DFT results

When H_i in a-In-Ga-Zn-O (In:Ga:Zn = 4:1:1) (charge state -1, H forms a hydroxyl on an O with three In neighbours (2.18, 2.18, 2.27 Å), nearest other O 2.63 Å from H) is calculated with r²SCAN (remark: a learned potential made the glass; this method's wavenumbers just missed their lab check), the O-H stretching frequency in the harmonic approximation is 3383 1/cm, the O–H distance is 0.980 angstrom and the Bader atomic charge of H is 0.54 e.
We ran r2SCAN+rVV10 on GaN(0001) with 75% of the surface Ga atoms terminated by OH and 25% by H₂O, after replacement of 1.0 OH/nm² with Br (lateral cell area of 1.05 nm²) (remark: the polar slab has an unscreened field; the starting surface has a lower form) and found that its broken back-bond count per simulation cell is 0.0.
We ran r²SCAN on zirconium diarsenide (ZrAs₂) in Pnma (r²SCAN meta-GGA geometry, axes labelled c, a, b from longest to shortest) and found that its ballistic conductance per unit area across the (111) plane is 0.108 ×10¹⁵ S/m².
We ran ωB97M-V without VV10//ωB97X-D3(BJ) on gaseous SiF3(O2CH) (name: trifluoro(formato)silane) (remark: not checked against measurements) and found that its static isotropic electronic polarizability α_iso is 5.92 Å^3.
We ran PW6B95-D3(BJ)//ωB97X-D3(BJ) on the gas-phase silylation Nb((CH3)3CN)(N(CH3)2)3 + Si2H6 → Nb((CH3)3CN)(N(CH3)2)2(SiH3) + SiH3N(CH3)2 (remark: not checked against measurements) and found that its H(TS) − H(separated reactants) at 298 K on the singlet (S = 0) surface is 32.8 kJ/mol.
We ran HSE06 ΔSCF on r2SCAN+rVV10 geometries on a surface Al atom (bonded to 3 O, and to N of the adsorbate; 0.4 Å above the adsorbate-free surface's top heavy atom) beside reacted trisilylamine (split into H8NSi3 (on Al and O) and H (on Al)) on bare (0001) surface of α-Al₂O₃ (adsorption density 0.73 nm⁻²) (remark: its lab check passed, but had no case like this; other products may be lower) and found that its Al 2p3/2 binding energy shift relative to the substrate peak is -0.13 eV.
We ran r2SCAN+rVV10 on the reaction Sn* + 4 F* + 2 Sn(acac)2(g) → Sn vacancy + SnF2(acac)2(g) + 2 SnF(acac)(g) at a top Sn atom (originally bonded to 5 O and 1 F) on fluorinated rutile SnO₂(110) slab with 9.3 surface F per nm² (lateral cell area of 1.29 nm²) (remark: this method missed its lab check on which materials etch; sensitive to the slab's thickness) and found that its ΔE_rxn per atom removed (overall reaction) is 4.45 eV.
When gaseous CHF=CF (name: 1,2-difluorovinyl radical) is calculated with ωB97M-V//ωB97X-D3(BJ), the C 2p component of the MO hosting the attached electron after geometry relaxation of the anion is 56 %, the C 2s component of the MO hosting the attached electron after geometry relaxation of the anion is 24 %, the F 2p component of the MO hosting the attached electron after geometry relaxation of the anion is 15 %, the fraction of the relaxed anion's excess-electron orbital outside the occupied free-atom shells is 5 % and the root-mean-square (RMS) radius of the orbital occupied by the extra electron in the geometry-optimized anion is 1.3 angstrom.
When the reaction O-H* + AlMe3 → O-AlMe2* + CH4 (AlMe3 = trimethylaluminium) on TiN(111), with a full layer of O in the places of the next N, and H on one O in three (0.93 nm² cell) is calculated with optB88-vdW//r2SCAN+rVV10 (remark: r2SCAN+rVV10 missed its lab check on barriers), the surface reaction barrier starting from the adsorbed state is 0.20 eV and the energy of the transition state with respect to the separated reactants is -1.41 eV.
When the gas-phase dissociative ionization e⁻ + TaMeCl → TaMe⁺ + Cl + 2 e⁻ is calculated with B2GP-PLYP-D3(BJ)//ωB97X-D3(BJ) (remark: not checked against measurements; a ground state's spin is unsure), the thermochemical onset at 0 K is 11.67 eV.
We ran ωB97M(2)//PBE0-D3(BJ) on the gas-phase reaction ZnEt2(AsH3) → ZnEt2 + AsH3 (remark: not checked against measurements; a ligand is only loosely held) and found that its bond strength as the dissociation enthalpy at T = 298 K is 9.8 kJ/mol.
We ran harmonic transition-state theory on optB88-vdW//rev-vdW-DF2 on the reaction hfac* + NH3* → Hhfac* + NH2* on Ru(0001) (Hhfac: hexafluoroacetylacetone (enol), hfac: hexafluoroacetylacetonate) (remark: the same calculation in rev-vdW-DF2 missed its lab check on barriers) and found that its base-10 logarithm of the per-site reverse rate constant in s⁻¹ at 300 °C and unit coverages is 8.7.
We ran rev-vdW-DF2 on solid Rh(cod)(C5H6B) (C5H6B has SMILES B1C=CC=C[CH-]1) (molecular crystal in P21/c with Z = 4 in the primitive cell, ordered approximant of a disordered structure) (remark: the crystal's bond lengths may be wrong, to judge by measurements) and found that its mass density is 1.696 g/cm³ and its lattice parameter along the unique axis is 13.137 angstrom.
When polar orthorhombic (Pca21) Hf0.5Zr0.5O2 with Ce on 6.25% of the cation sites (stress-free, one quasi-random Hf15Zr15Ce2O64 cell, single domain, axis 1 the long one and 3 along the polarization as counted from fluorite) is calculated with GGA-PBEsol (remark: not checked against measurements), the stiffness matrix element C11 is 365 GPa, the stiffness matrix element C22 is 380 GPa, the stiffness matrix element C33 is 369 GPa, the stiffness matrix element C23 is 130 GPa, the stiffness matrix element C13 is 117 GPa and the stiffness matrix element C12 is 149 GPa.
We ran ωB97M-V//ωB97X-D3(BJ) on the gas-phase dissociation PCl3⁻ → PCl2⁻ + Cl (remark: not checked against measurements) and found that its E_diss at 0 K is 2.94 eV.
We ran RPBE//rev-vdW-DF2 on F atom transfer from adsorbed SiHF₂ to the Si-terminated NbSi₂(101̄2) surface, leaving SiHF* and found that its reaction barrier measured from the adsorbed reactant is 0.45 eV.